First-principles data

We ran r2SCAN on substitutional C on the O site in monoclinic HfO₂ (charge +3, at a 3-fold site of O, C1 symmetry, atom: the defect's C, with 2 O and 3 Hf as neighbours) and found that its single-atom (Einstein) wavenumber (stiffest axis, with all other atoms held) is 843 cm-1, its single-atom (Einstein) wavenumber (middle axis, with all other atoms held) is 776 cm-1 and its single-atom (Einstein) wavenumber (softest axis, with all other atoms held) is 485 cm-1.
We ran r2SCAN on a complex of substitutional Ge on the Si site and an O interstitial in alpha-quartz SiO₂ (charge +2, C1 symmetry, atom: the defect's O, with 1 O as neighbours) and found that its single-atom (Einstein) wavenumber (stiffest axis, with all other atoms held) is 1061 cm-1, its single-atom (Einstein) wavenumber (middle axis, with all other atoms held) is 212 cm-1 and its single-atom (Einstein) wavenumber (softest axis, with all other atoms held) is 107 cm-1.